1. Ga2O3 in the amorphous phase, Ga atom (bonded to 5 O at 1.87 to 2.07 Å), sample 4, generated by quenching, no defect introduced: DFT-r2SCAN (remark: such values missed their lab check; a learned potential made the glass) C_Q (e²qQ/h) of ⁷¹Ga -15.6 MHz, asymmetry parameter of the nuclear quadrupole interaction 0.56
2. Si3N4 in P63/m, β-Si3N4 structure, uniaxial compression along [0001], all other stress components relaxed: RPBE (remark: past the first instability in r2SCAN) true compressive stress at 12% compression 77.6 GPa, true compressive stress at 14% compression 96.8 GPa, true compressive stress at 16% compression 117.6 GPa, true compressive stress at 18% compression 140.5 GPa, true compressive stress at 20% compression 166.8 GPa, true compressive stress at 22% compression 195.3 GPa
3. SiO2 on Si0.75Ge0.25(001) pseudomorphic to Si, Si dangling bond (backed by two Si and one Ge, a centre of the Pb family) near the interface, 0.9 Å into the Si0.75Ge0.25 from interface 1, total charge 0, reaction: Si-H + HCl → Si-Cl + H2: RPBE + transition-state theory with a kT/h prefactor (remark: one path at one site in one model; not checked against measurements) base-10 logarithm of the zero-point-corrected forward rate in s⁻¹ at 125 °C 3.5, base-10 logarithm of the zero-point-corrected forward rate in s⁻¹ at 400 °C 7.6, zero-point-corrected log10 of the reverse reaction rate in s⁻¹ at 125 °C -7.7, zero-point-corrected log10 of the reverse reaction rate in s⁻¹ at 400 °C 1.0
4. Ru in Fm-3m, W solute atom at an Ru lattice site, coherent TB on (111),: DFT-r2SCAN (remark: this method missed its lab check; the reference site may not be converged) Δγ per 1% of sites (dilute random solution estimate) -6.9 mJ/m²
5. α-cristobalite SiO2(101) surface with 4.9 single silanol groups per nm², Cl atom (in Cl3H2HfO2Y; bonded to Hf; accepting an H bond from O; one of 3 alike) of the adsorbed product of the step Y-O-H* + HfCl4 → Y-O-HfCl3* + HCl (earlier: YCp3 binds at O-H and loses Cp as CpH, then H2O replaces the grafted group's Cp with OH, releasing CpH (twice)), at a coverage of 0.61/nm²: r2SCAN ΔSCF on r2SCAN+rVV10 geometries (remark: its lab check passed, but had no case like this; one OH had gained or lost an atom beforehand, which the equation doesn't show; the product may have lower forms) BE(Cl 2p3/2) relative to E_vac of the surface prior to adsorption (single-line experimental calibration) 205.39 eV
6. Rh in Fm-3m, free-standing 1.1 nm thick (111) film, 5 atomic layers, with 8 Cl atoms/nm² adsorbed in an ordered layer on the top face, 300 K, current along [10-1]: DFT-r2SCAN (remark: not checked against measurements; the adsorbed atoms are so close that they probably repel and overlap; for the clean film: magnetic here, unlike the bulk, perhaps spuriously; for the clean film: functionals differ widely on its moments) fraction of the adsorbate-free film's ballistic conductance along the same lattice direction 0.858
7. a-Ga-Zn-O (cation ratio Ga:Zn = 1:1), O atom (neighbours Ga at 1.83 Å (which has 4 O), Ga at 1.86 Å (4 O), Zn at 2.06 Å (4 O); 2.62 Å from the defect) at interstitial H (charge 0; as H on metal; nearest metals Zn at 1.7 Å, Zn at 2.0 Å, Ga at 3.0 Å, Ga at 3.1 Å and Ga at 3.1 Å): LAK on r2SCAN geometries (remark: a learned potential made the glass; this form is never the stable one in HSE06) A_iso(¹⁷O) -35.5 MHz, principal ¹⁷O HFCC (smallest in magnitude) -20.1 MHz, intermediate-magnitude principal value of the ¹⁷O hyperfine tensor -20.2 MHz, ¹⁷O hyperfine tensor eigenvalue of greatest magnitude -66.2 MHz
8. ZrO2 in Pca21, C on Zr's site, with the pure elements as reservoirs: rev-vdW-DF2 with HSE06 band edges (remark: not checked against measurements) midgap formation energy 8.62 eV, stable charge state q at midgap E_F 0.00 e
9. adsorbate layer of PF3 on Si-terminated RhSi(011) with the MnP structure (axes c > a > b), lateral cell area: 1.58 nm²: optB88-vdW//rev-vdW-DF2 (remark: not checked against measurements) ΔE_ads per adsorbate (mean, 0.6 nm^-2, negative = exothermic) -1.17 eV, ΔE_ads per adsorbate (mean, 1.3 nm^-2, negative = exothermic) -1.18 eV, ΔE_ads per adsorbate (mean, 1.9 nm^-2, negative = exothermic) -1.19 eV, ΔE_ads per adsorbate (mean, 2.5 nm^-2, negative = exothermic) -1.20 eV, ΔE_ads per adsorbate (mean, 3.2 nm^-2, negative = exothermic) -1.14 eV, ΔE_ads per adsorbate (mean, 3.8 nm^-2, negative = exothermic) -1.10 eV
10. diamond cubic Si in Fd-3m, substitutional copper, charge +1, spin 1, about C3v symmetry, nucleus: Cu with 4 Si at 2.35 to 2.42 Å, part of the defect and with the most spin: r2SCAN on HSE06 geometries (remark: the ground state is unsure) Voronoi spin population of the atom 0.339 electrons
11. reaction B(SiCl3)Cl2(g) + e⁻ → BCl2⁺(g) + SiCl3(g) + 2e⁻: PBE0-D3(BJ)//ωB97X-D3(BJ) (remark: not checked against measurements) thermochemical reaction threshold ΔE(0 K) 11.04 eV
12. low-density a-InGaZnO4 (ρ = 4.75 g/cm³), O atom (bonded to 1 In, 1 Ga and 1 Zn; 3.80 Å from the defect) at interstitial H (charge -1; as a hydroxyl; nearest metals Ga at 2.4 Å, In at 2.5 Å, In at 2.6 Å, In at 2.8 Å and Ga at 3.0 Å): DFT-r2SCAN (remark: such values missed their lab check; a learned potential made the glass; it may ionize in a larger cell; metals trap two of the electrons, and in HSE06 such forms are almost never as stable as charge +1) ¹⁷O quadrupole coupling C_Q (eQV_zz/h) 4.55 MHz, asymmetry parameter of the nuclear quadrupole interaction 0.61
13. monoclinic HfO2 in P21/c, magnesium-for-hafnium substitution, charge 0, C1 symmetry, atom: the defect's Mg, with 7 O as neighbours: DFT-r2SCAN largest eigenvalue of the on-site force-constant matrix (all other atoms held fixed) 13.1 eV/Å², on-site force constant along the intermediate principal axis (all other atoms fixed) 6.85 eV/Å², on-site IFC (softest axis, other atoms fixed) 6.43 eV/Å²
14. gaseous BOCl⁻, doublet, anion of: chlorooxoboron: ωB97X-D3(BJ) d(B–O) 1.246 Å, d(B–Cl) 1.962 Å, θ_Cl-B-O 128 degrees
15. tetragonal (P42/nmc) HfO2 with Sr on 6.25% of the cation sites and compensating vacancies on 3.12% of the O sites, clamped to the polar phase's (001) plane at 0% biaxial strain, in its own lowest orientation, one quasi-random Hf30Sr2O62 cell: DFT (LDA) (remark: not checked against measurements; the tetragonal cell is distorted, and is tetragonal only on average) one third of the trace of the optical dielectric tensor 5.04
16. MgIr3Si7 in R-3c, r2SCAN structure: r2SCAN with spin–orbit coupling + Boltzmann transport with a constant mean free path (remark: the same calculation in r2SCAN missed its lab check) 1/(e·abs(mean R_H)) at 295 K 0.857 ×10²² cm⁻³, Hall mobility per nanometre of carrier mean free path (T = 295 K) 2.57 cm² V⁻¹ s⁻¹
17. platinum (111) surface, bare before adsorption, with 5.0 × 10¹⁴ Br atoms/cm² adsorbed, A = 0.80 nm² per surface cell: r2SCAN+rVV10 (remark: r2SCAN+rVV10's magnetism here may be an artefact) mean net atomic charge (Bader) before modification, surface Pt that gains 1 added Br neighbors -0.05 e, mean Bader charge of surface Pt bonded to 1 added Br, after modification 0.05 e, average initial length of the Pt–Pt back bonds left unbroken by the modification, for surface Pt atoms that bond to 1 added Br 2.782 Å, mean bond distance from surface Pt carrying 1 added Br to its back-bonded Pt neighbors, intact bonds, after modification 2.788 Å
18. the aqueous cleavage of the Si-Cl bond of SiCl3-Cl by HF, 3 further explicit waters, etchant at 1 mol/L, associative path: ωB97M-V/C-PCM//B3LYP-D4 (remark: this method missed its lab check) largest free energy barrier at 25 °C measured from the reactants or any preceding minimum 67.2 kJ mol⁻¹, log10 of the pseudo-first-order Eyring rate constant per bond in s⁻¹ at 25 °C and 1 mol/L etchant 1.0
19. wurtzite ZnO in P63mc, Mg on Zn's site next to a vacancy of Zn, charge 0, spin 1, about C1 symmetry, nucleus: Zn with 4 O at 1.93 to 2.01 Å, 2.01 Å from the atom with the most spin: r2SCAN on HSE06 geometries (remark: the isotropic part lacks core polarization) ⁶⁷Zn Fermi contact parameter a -9.82 MHz, Zn-67 anisotropic HFCC A_dip (A∥ = A_iso + 2A_dip) 1.32 MHz
20. Ir(111) with a quarter monolayer of O adsorbed at fcc hollows in a (2×2) pattern, C atom (in C2H3O; bonded to 3 H and C) of reacted acetic acid (split into C2H3O (on Ir and O) and OH (on Ir)), at a coverage of 0.98/nm²: r2SCAN+rVV10 (remark: other products may be lower) length of the C–H bond 1.09 Å, interatomic distance between bonded C atoms 1.49 Å, height above the topmost non-hydrogen atom of the adsorbate-free surface 2.9 Å
21. bulk MgF2 in P42/mnm, etch reaction MgF2(s) + CO(g) → MgF2(CO)(g): RPBE//r2SCAN+rVV10 (remark: only r2SCAN+rVV10 has a lab check's verdict) overall reaction energy per atom removed 2.70 eV
22. solid Ta(C5H15N2Si)2(C6F5N)Cl (C5H15N2Si has SMILES CN(C)[N-][Si](C)(C)C, C6F5N has SMILES [N-2]c1c(F)c(F)c(F)c(F)c1F), molecular crystal, space group P21/c, 4 formula units per primitive cell: PBE0-D4//rev-vdW-DF2 (remark: the same calculation in rev-vdW-DF2 missed its lab check on differences between like compounds) static sublimation energy without vibrational contributions 128.8 kJ mol⁻¹, sublimation enthalpy at 298 K from the static energy with a −2RT correction 123.8 kJ mol⁻¹, D4 dispersion contribution to the static sublimation energy 130.8 kJ mol⁻¹
23. Mo(110), with half a layer of O in threefold hollows (2×1), after adsorbing 10.7 Cl per nm², reaction 1/2 Cl2(g) → Cl(surface), 1.12 nm² cell: rev-vdW-DF2//r2SCAN+rVV10 (remark: r2SCAN+rVV10 missed its lab check; a rebuilt layer, which a real surface needn't reach) average reaction energy from zero to this coverage -1.55 eV, average reaction energy from 7.2 per nm² to this coverage -0.79 eV
24. the reaction CHC* → C2* + H* on Ni/Si-terminated NiSi(111): optB88-vdW//rev-vdW-DF2 (remark: not checked against measurements) reaction energy relative to isolated adsorbed species, without coadsorbate interactions -0.06 eV